Q: What does MACE-MPA-0 (machine-learned potential) give for a sheet of VReS4 (-2% biaxial strain in its plane)?
A: The energy relative to the unstrained cell is 9.163 meV/atom and the mean in-plane stress, positive in tension is -2.565 N/m.

Q: What does PBE give for trigonal Te (P3121) (+1% biaxial strain in the (0001) plane)?
A: The energy relative to the unstrained cell is 0.429 meV/atom and the mean in-plane stress, positive in tension is 0.222 GPa.

Task: estimate the Stillinger-Weber (force field) result for a sheet of W2MoS3Se3 (+3.6% uniaxial strain in its plane, at right angles to a shortest lattice vector).
Answer: energy relative to the unstrained cell 13.29 meV/atom and uniaxial stress, positive in tension 3.872 N/m

Task: estimate the r²SCAN result for tetragonal V$_{2}$H (No. 141) (-3% biaxial strain in (001), no Poisson relaxation) (remark: doubtful).
Answer: energy relative to the unstrained cell 27.26 meV/atom

Q: What does MACE-MPA-0 (machine-learned potential) give for Ga5AlN6 (P3m1) (+1% uniaxial strain along [11-20])?
A: The energy relative to the unstrained cell is 0.963 meV/atom and the uniaxial stress, positive in tension is 2.680 GPa.

Q: What does PET-OMat-S (machine-learned potential) give for hexagonal NiMg$_{2}$ (No. 180) ((11-20) biaxial strain, ε = -1.2%)?
A: The energy relative to the unstrained cell is 2.035 meV/atom and the mean in-plane stress, positive in tension is -1.614 GPa.

Task: estimate the rigid-ion Morse (force field) result for cubic perovskite TiSrO$_{3}$ (uniaxially strained by -1.2% along [111]).
Answer: energy relative to the unstrained cell 1.665 meV/atom and uniaxial stress, positive in tension -3.690 GPa

Task: estimate the PBEsol result for CuAu-ordered Ga$_{0.5}$Al$_{0.5}$N (No. 115) (uniaxially strained by -3% along [001]).
Answer: energy relative to the unstrained cell 4.912 meV/atom and uniaxial stress, positive in tension -4.529 GPa

Task: estimate the PBEsol result for orthorhombic AgNa$_{3}$S$_{2}$ (No. 72) ((001) biaxial strain, ε = +1%).
Answer: energy relative to the unstrained cell 0.589 meV/atom and mean in-plane stress, positive in tension 0.524 GPa

Q: What does PET-OMat-S (machine-learned potential) give for EuSrVO4 (I4mm, No. 107) (uniaxial [100] strain of +2%, laterally clamped)?
A: The energy relative to the unstrained cell is 2.597 meV/atom and the uniaxial stress, positive in tension is 2.949 GPa.

Q: What does LDA give for rhombohedral AlIn$_{4}$P$_{2}$Sb$_{3}$ (No. 160) ((0001) biaxial strain, ε = +0.75%)?
A: The energy relative to the unstrained cell is 1.102 meV/atom and the mean in-plane stress, positive in tension is 0.805 GPa.

Task: estimate the GFN1-xTB (tight binding) result for Ga6InAlN8 (P-42m) (+1% biaxial strain parallel to (001)).
Answer: energy relative to the unstrained cell 1.136 meV/atom and mean in-plane stress, positive in tension 1.357 GPa

Q: What does PBE give for tetragonal Ta$_{2}$CaO$_{6}$ (No. 136) ((100) biaxial strain, ε = +2.4%) (remark: doubtful)?
A: The energy relative to the unstrained cell is 12.22 meV/atom.

Q: What does RPBE give for orthorhombic ordered W$_{0.5}$Mo$_{0.5}$O$_{2}$ (No. 65) (uniaxially strained by +1.5% along [010]) (remark: doubtful: it includes the strain energy of another functional's geometry)?
A: The energy relative to the unstrained cell is -0.091 meV/atom.

Q: What does PBEsol give for trigonal ordered HgSe$_{0.5}$Te$_{0.5}$ (No. 156) (uniaxial [11-20] strain of +2.4%, laterally clamped)?
A: The energy relative to the unstrained cell is 3.362 meV/atom and the uniaxial stress, positive in tension is 1.454 GPa.

Q: What does PET-OMat-S (machine-learned potential) give for monoclinic TaLaO$_{4}$ (No. 13) (uniaxially strained by +1% along [001])?
A: The energy relative to the unstrained cell is 0.728 meV/atom and the uniaxial stress, positive in tension is 1.699 GPa.